Within AM05, the point defect S$_\text{Hg}^{×}$ in HgZn$_{2}$S$_{2}$Te (P3m1) (calculated in a cell of 24 atoms) (remark: doubtful: the moment doesn't fit the electron count, so bands are partly filled on this k-mesh) is found to have a total spin magnetic moment of the cell of 0.665 μ_B and a largest local spin magnetic moment μ$_{spin}$ of 0.180 μ_B.
The point defect Ta$_\text{Y}$ in beta-Y$_{2}$Si$_{2}$O$_{7}$ (C2/m) (1 out of 6) was studied in DFT (PBEsol), where its total spin magnetic moment of the cell equals 2 μ_B and its largest local spin magnetic moment μ$_{spin}$ equals 0.922 μ_B.
Within DFT (PBEsol), vanadium incorporated on the Cu sublattice in anti-ReO3 Cu$_{3}$N (1 out of 24) (remark: doubtful: the moment doesn't fit the electron count, so bands are partly filled on this k-mesh) is found to have a total spin magnetic moment of the cell of 2.386 μ_B and a largest local spin magnetic moment μ$_{spin}$ of 1.399 μ_B.
Within DFT-LDA, the point defect P$_\text{Se}$ (site 4 of 7) in TiSn$_{3}$SSe$_{7}$ (P3m1) (1 out of 28) (remark: doubtful: the moment doesn't fit the electron count, so bands are partly filled on this k-mesh) is found to have a total spin magnetic moment of the cell of 0.515 μ_B and a largest local spin magnetic moment μ$_{spin}$ of 0.079 μ_B.
The point defect In$_\text{Cr}$ in Fr$_{2}$CrSe$_{2}$ (Ibam) (1 out of 6) was studied in HISS, where its total spin magnetic moment of the cell equals 21 μ_B and its largest local spin magnetic moment μ$_{spin}$ equals 3.924 μ_B.
Within DFT (PBEsol), a neutral Pu-on-Na antisite (site 2 of 3) in Na5PuO6 (C2/m) (36-atom cell) is found to have a total spin magnetic moment of the cell of 10 μ_B.
Within HISS, a neutral O interstitial in MnPd14Ag (P4/mmm) (32-atom cell) is found to have a total spin magnetic moment of the cell of 13.04 μ_B and a largest local spin magnetic moment μ$_{spin}$ of 4.470 μ_B.
The point defect Ta$_\text{Sn}$ in stannite Cu$_{2}$HgSnSe$_{4}$ (I-42m) (1 out of 4) was studied in AM05 (remark: doubtful), where its total spin magnetic moment of the cell equals 0.450 μ_B and its largest local spin magnetic moment μ$_{spin}$ equals 0.172 μ_B.
Within DFT (PBEsol), the point defect Cd_Tl (site 2 of 2) in LaScTl₂Se₄ (P2/m) (on 1 of 8 sublattice sites) (remark: doubtful) is found to have a total spin magnetic moment of the cell of 0.324 μ_B and a largest local spin magnetic moment μ$_{spin}$ of 0.080 μ_B.
Within DFT-LDA, the point defect As$_\text{Al}^{×}$ (site 2 of 2) in InAl$_{2}$BAs$_{4}$ (R3m) (calculated in a cell of 32 atoms) is found to have a total spin magnetic moment of the cell of 0.000 μ_B and a largest local spin magnetic moment μ$_{spin}$ of 0.000 μ_B.
The point defect Li$_\text{Ni}$ in spinel Ni$_{2}$GeO$_{4}$ (1 out of 8) was studied in r2SCAN meta-GGA, where its total spin magnetic moment of the cell equals 13 μ_B and its largest local spin magnetic moment μ$_{spin}$ equals 1.646 μ_B.
The point defect V$_\text{As}^{×}$ in NaBeAs (P6$_{3}$/mmc) (calculated in a cell of 54 atoms) was studied in DFT (PBEsol), where its total spin magnetic moment of the cell equals 0.926 μ_B and its largest local spin magnetic moment μ$_{spin}$ equals 0.029 μ_B.
Within rSCAN, the point defect Cr$_\text{Ti}$ in TiS$_{3}$ (P2$_{1}$/m) (1 out of 8) is found to have a total spin magnetic moment of the cell of 2 μ_B and a largest local spin magnetic moment μ$_{spin}$ of 2.487 μ_B.
Within r2SCAN meta-GGA, the point defect In$_\text{Hg}$ in FrLiHgS$_{2}$ (I-4m2) (11.1% In substitution) (remark: doubtful) is found to have a total spin magnetic moment of the cell of 0.496 μ_B and a largest local spin magnetic moment μ$_{spin}$ of 0.027 μ_B.
The point defect Ta$_\text{Ba}$ in cubic BaFeO$_{3}$ (Pm-3m) (1 out of 8) was studied in HSE06 hybrid DFT (remark: doubtful), where its total spin magnetic moment of the cell equals 35 μ_B.
The point defect Ta$_\text{Ti}$ in LN-type ZnTiO$_{3}$ (1 out of 14) was studied in optB88-vdW, where its total spin magnetic moment of the cell equals 0.999 μ_B and its largest local spin magnetic moment μ$_{spin}$ equals 0.131 μ_B.
A neutral Cl vacancy (site 1 of 2) in LaHCl2 (R3m) (28-atom cell) was studied in r²SCAN+D3(BJ)-ATM, where its total spin magnetic moment of the cell equals 1 μ_B and its largest local spin magnetic moment μ$_{spin}$ equals 0.065 μ_B.
Within r²SCAN+D3(BJ), the point defect H$_\text{i}^{×}$ in CdZn$_{2}$SSe$_{2}$ (I-4m2) (calculated in a cell of 30 atoms) is found to have a total spin magnetic moment of the cell of 1 μ_B and a largest local spin magnetic moment μ$_{spin}$ of 0.149 μ_B.
Co substituting for Zn in stannite Cu2ZnSiTe4 (I-42m) (1 in 4) was studied in DFT (PBEsol) (remark: doubtful: the moment doesn't fit the electron count, so bands are partly filled on this k-mesh), where its total spin magnetic moment of the cell equals 2.538 μ_B and its largest local spin magnetic moment μ$_{spin}$ equals 1.742 μ_B.
V substituting for Zr (13-fold site) in Zr3AgZn2 (P4/mmm) (1 in 12) was studied in DFT (PBEsol) (remark: doubtful), where its total spin magnetic moment of the cell equals 1.137 μ_B.
Within r2SCAN meta-GGA, a neutral Fr vacancy in FrAgS (Cmcm) (24-atom cell) (remark: doubtful: the moment doesn't fit the electron count, so bands are partly filled on this k-mesh) is found to have a total spin magnetic moment of the cell of 0.777 μ_B and a largest local spin magnetic moment μ$_{spin}$ of 0.062 μ_B.
Within r²SCAN+rVV10, the point defect Sn$_\text{Co}$ in Mn$_{2}$CoAl (F-43m) (1 out of 8) (remark: doubtful: the moment doesn't fit the electron count, so bands are partly filled on this k-mesh) is found to have a total spin magnetic moment of the cell of 68.74 μ_B and a largest local spin magnetic moment μ$_{spin}$ of 3.875 μ_B.
The point defect Nb$_\text{V}$ in Y$_{2}$VO$_{5}$ (C2/c) (1 out of 4) was studied in AM05, where its total spin magnetic moment of the cell equals 4 μ_B and its largest local spin magnetic moment μ$_{spin}$ equals 1.620 μ_B.
Within r2SCAN meta-GGA, the point defect V$_\text{Ba}^{×}$ (next to 1 Ge and 3 Si) in ordered Ba$_{2}$Si$_{0.5}$Ge$_{0.5}$ (R-3m) (calculated in a cell of 24 atoms) (remark: doubtful: the moment doesn't fit the electron count, so bands are partly filled on this k-mesh) is found to have a total spin magnetic moment of the cell of 0.662 μ_B and a largest local spin magnetic moment μ$_{spin}$ of 0.072 μ_B.
The point defect Sb$_\text{Te}$ (site 1 of 4) in ordered Cd$_{0.8}$Zn$_{0.2}$S$_{0.2}$Te$_{0.8}$ (R3m) (1 out of 16) was studied in DFT (PBEsol) (remark: doubtful: the moment doesn't fit the electron count, so bands are partly filled on this k-mesh), where its total spin magnetic moment of the cell equals 0.556 μ_B and its largest local spin magnetic moment μ$_{spin}$ equals 0.128 μ_B.
Within LDA+U, Ru substituting for Nb in GdNbO4 (C2/c) (1 in 4) (remark: doubtful: a missing or small moment may come from starting with too little spin, or none) is found to have a total spin magnetic moment of the cell of 29 μ_B.
Vanadium incorporated on the Si sublattice in AlSiCN (P3m1) (1 out of 18) was studied in r²SCAN+D3(BJ)-ATM, where its total spin magnetic moment of the cell equals 1 μ_B and its largest local spin magnetic moment μ$_{spin}$ equals 0.751 μ_B.
The point defect Ga$_\text{Si}$ in Mg$_{2}$SiO$_{4}$ (Cmc2$_{1}$) (1 out of 6) was studied in r2SCAN meta-GGA, where its total spin magnetic moment of the cell equals 1 μ_B and its largest local spin magnetic moment μ$_{spin}$ equals 0.151 μ_B.
Within r²SCAN+D3(BJ), a neutral Li interstitial in KBaVF6 (P3m1) (27-atom cell) is found to have a total spin magnetic moment of the cell of 7 μ_B and a largest local spin magnetic moment μ$_{spin}$ of 1.978 μ_B.
The point defect Cl$_\text{F}$ (site 1 of 3) in CaTiF$_{5}$ (C2/c) (1 out of 20) was studied in r²SCAN+rVV10, where its total spin magnetic moment of the cell equals 4 μ_B and its largest local spin magnetic moment μ$_{spin}$ equals 0.750 μ_B.
Within r2SCAN meta-GGA, the point defect V$_\text{Cs}^{×}$ in CsTlO$_{2}$ (R-3m) (calculated in a cell of 28 atoms) is found to have a total spin magnetic moment of the cell of 1 μ_B and a largest local spin magnetic moment μ$_{spin}$ of 0.094 μ_B.
The point defect V$_\text{Ge}^{×}$ (site 1 of 2) in Mn$_{2}$FeGe$_{3}$ (Cmmm) (calculated in a cell of 36 atoms) was studied in HSE06 hybrid DFT (remark: doubtful), where its total spin magnetic moment of the cell equals 51.07 μ_B.